First-principles data

An O atom (bonded to 3 In and 1 Ga; 3.41 Å from the defect) at an O vacancy (charge +2; the missing O was bonded to 2 In and 1 Ga; nearest metals In at 2.6 Å, In at 2.6 Å, Zn at 2.8 Å, In at 2.9 Å and Ga at 3.1 Å) in amorphous InGaZnO$_{4}$ quenched at 270 K/ps was studied in HSE06 on r²SCAN geometries (remark: such values missed their lab check; a learned potential made the glass), where its ¹⁷O C_Q equals 2.00 MHz.